Calculated properties

α-cristobalite SiO2(101) with 4.9 single silanols per nm², band of the Hf-N stretch of NH2 bonded to Hf and N (one mode per cell) at the reacting site after the step O-HfCl3* + N2H4 → O-HfCl2(NHNH2)* + HCl (earlier: HfCl4 binds at O-H and loses Cl as HCl), 1.6 nm² cell
functional: rev-vdW-DF2
remark: such values missed their lab check in r2SCAN+rVV10; the product may have lower forms; less sure, as it couples to atoms that were held
vibrational frequency in the harmonic approximation: 348 cm-1